DFT results

We ran r2SCAN on the (101) surface of LaMn2Si2B (P4/mmm) (terminated by half a plane of MnB, with Si beneath) and found that its directionally averaged tensile surface stress is 1.1 N/m.
We ran r2SCAN+rVV10 on the (011) surface of In3SbTe2 (Immm) (terminated by half a plane of In, with Te, In and Sb beneath) and found that its directionally averaged tensile surface stress is 0.8 N/m.
We ran r2SCAN on the (001) surface of Pt2CuIn (P4/mmm) (terminated by half a plane of CuIn, with 2 Pt beneath) and found that its directionally averaged tensile surface stress is 1.4 N/m.
When the (001) surface of La3Ag2In4 (C2/m) (In-terminated, with La beneath) is calculated with r2SCAN, the directionally averaged tensile surface stress is 1.2 N/m.
When the (10-11) surface of LaZnSbS (R-3m) (Sb-terminated, with Zn beneath) is calculated with r2SCAN+rVV10, the directionally averaged tensile surface stress is 0.3 N/m.
We ran r2SCAN+rVV10 on the (101) surface of Ba2As (I4/mmm) (ending in half a plane of Ba over Ba and As) and found that its directionally averaged tensile surface stress is 0.5 N/m.
When the (40-1) surface of NiCr2Se4 (C2/m) (terminated by half a plane of Ni, with Se beneath) is calculated with r2SCAN, the directionally averaged tensile surface stress is 0.5 N/m.
When the (100) surface of KY(SeO3)2 (Pnma) (Se-terminated, with O, 2 O and Y beneath) is calculated with r2SCAN, the directionally averaged tensile surface stress is 0.9 N/m.
We ran r2SCAN+rVV10 on the (010) surface of BaSrTiSe4 (P21/m) (ending in Se over BaSrTiSe2) and found that its directionally averaged tensile surface stress is 0.0 N/m.
We ran r2SCAN on the (101) surface of Sc2RuIn (P4/mmm) (ending in half a plane of In over Sc) and found that its directionally averaged tensile surface stress is 2.0 N/m.
When the (001) surface of UTcC2 (Pnma) (ending in C over U) is calculated with r2SCAN, the directionally averaged tensile surface stress is -0.4 N/m.
When the (001) surface of Cu3AsSe4 (I-42m) (ending in half a plane of Cu over 2 Se) is calculated with r2SCAN, the directionally averaged tensile surface stress is 0.2 N/m.
When the (101) surface of C2H3CuN4S (P2_1/c) (terminated by H (out of NH), with H (out of NH), C (out of CHS), HS (out of CHS), N (out of NH), CuCN, N, N (out of NH) and NH beneath) is calculated with r2SCAN+rVV10, the directionally averaged tensile surface stress is 0.0 N/m.
We ran r2SCAN on the (10-11) surface of Nb2NiAl3 (P63/mmc) (ending in half a plane of Ni over 2 Al) and found that its directionally averaged tensile surface stress is 2.3 N/m.
When the (131) surface of V2NiRh3 (Cmmm) (V2NiRh3-terminated, with V2NiRh3 beneath) is calculated with r2SCAN, the directionally averaged tensile surface stress is 1.8 N/m.
When the (10-11) surface of TiP (P6_3/mmc) (terminated by half a plane of P, with P and Ti beneath) is calculated with r2SCAN, the directionally averaged tensile surface stress is 0.6 N/m.
We ran r2SCAN+U on the (010) surface of Sr2MoO4 (Pbca) (ending in O over Sr) and found that its directionally averaged tensile surface stress is 1.5 N/m.
We ran r2SCAN on the (010) surface of Sc7Pd2Se2 (Imm2) (terminated by half a plane of ScSe2, with Sc beneath) and found that its directionally averaged tensile surface stress is 0.4 N/m.
When the (001) surface of Zr3Si (P42/n) (ending in Zr over Zr and ZrSi) is calculated with r2SCAN, the directionally averaged tensile surface stress is 1.7 N/m.
When the (101) surface of YZn3 (Pnma) (YZn-terminated, with Zn beneath) is calculated with r2SCAN, the directionally averaged tensile surface stress is 0.7 N/m.
When the (201) surface of Ba8CuIn2 (C2/m) (ending in Ba over Ba and Ba) is calculated with r2SCAN, the directionally averaged tensile surface stress is 0.7 N/m.
When the (001) surface of Ba3Ag4Au2 (C2/m) (Ag-terminated, with Ba beneath) is calculated with r2SCAN, the directionally averaged tensile surface stress is 0.4 N/m.
We ran r2SCAN on the (01-12) surface of μ-Nb6Co7 (Nb2Co2-terminated, with Co beneath) and found that its directionally averaged tensile surface stress is 2.8 N/m.
When the (100) surface of pyrite-type RhSe2 (Se-terminated, with Rh beneath) is calculated with r2SCAN, the directionally averaged tensile surface stress is 2.6 N/m.
We ran r2SCAN on the (331) surface of antifluorite Mg2Ge (Mg-terminated, with Ge beneath) and found that its directionally averaged tensile surface stress is 0.4 N/m.
We ran r2SCAN on the (111) surface of B2 ScCd (terminated by half a plane of Cd, with Sc beneath) and found that its directionally averaged tensile surface stress is 1.1 N/m.
When the (010) surface of C8H9CoNO6 (P-1) (H-terminated, with H, O and H beneath) is calculated with r2SCAN+rVV10, the directionally averaged tensile surface stress is 0.2 N/m.
We ran r2SCAN on the (100) surface of LaCo2AsN (Cmcm) (LaCo2AsN-terminated, with LaCo2AsN beneath) and found that its directionally averaged tensile surface stress is 0.0 N/m.
When the (001) surface of La4GeSb2Se (P2/m) (terminated by half a plane of GeSe, with 2 La beneath) is calculated with r2SCAN+rVV10, the directionally averaged tensile surface stress is -0.5 N/m.
We ran r2SCAN on the (010) surface of CaPdSn2 (Cmcm) (ending in Ca over 2 Sn) and found that its directionally averaged tensile surface stress is 0.4 N/m.
We ran r2SCAN on the (001) surface of CoMn4O8 (C2/m) (ending in half a plane of Mn over 4 O) and found that its directionally averaged tensile surface stress is 0.0 N/m.
We ran r2SCAN on the (110) surface of Mn5Co (Cmmm) (terminated by half a plane of Mn, with Mn, Mn and Co beneath) and found that its directionally averaged tensile surface stress is 2.0 N/m.